DFT-r2SCAN run on HfSiO4 in I41/amd, interstitial Mn finished: nearest-neighbour Mn–O distance, charge state -2 = 1.97 Å, nearest-neighbour Mn–O distance, charge state -3 = 2.01 Å
DFT-r2SCAN run on rhombohedral barium metatitanate, Mn(Ti) defect (remark: this charge state isn't settled) finished: nearest-neighbour Mn–O distance, charge state +3 = 1.67 Å, displacement of Mn from the lattice site in charge state +3 = 0.39 Å
DFT-r2SCAN run on hafnium zirconate in P-1, No. 2, Mn(i) defect, an ordered alloy finished: nearest-neighbour Mn–O distance, charge state +4 = 1.83 Å, nearest-neighbour Mn–O distance, charge state +3 = 1.85 Å, nearest-neighbour Mn–O distance, charge state 0 = 1.93 Å, nearest-neighbour Mn–O distance, charge state -1 = 1.92 Å, nearest-neighbour Mn–O distance, charge state -2 = 1.94 Å
DFT-r2SCAN run on hafnium(IV) oxide in P4_2/nmc, No. 137, Mn(Hf) defect (remark: this charge state isn't settled) finished: nearest-neighbour Mn–O distance, charge state +3 = 1.63 Å, displacement of Mn from the lattice site in charge state +3 = 0.01 Å, nearest-neighbour Mn–O distance, charge state +2 = 1.67 Å, displacement of Mn from the lattice site in charge state +2 = 0.01 Å, nearest-neighbour Mn–O distance, charge state -4 = 2.06 Å, displacement of Mn from the lattice site in charge state -4 = 0.98 Å
DD-RSH-CAM run on Pb2ZrTiO6 in R3m, interstitial Mn (remark: this charge state isn't settled) finished: nearest-neighbour Mn–O distance, charge state +7 = 1.85 Å, nearest-neighbour Mn–O distance, charge state +3 = 1.87 Å, nearest-neighbour Mn–O distance, charge state +2 = 2.05 Å, nearest-neighbour Mn–O distance, charge state +1 = 2.05 Å, nearest-neighbour Mn–O distance, charge state -1 = 2.07 Å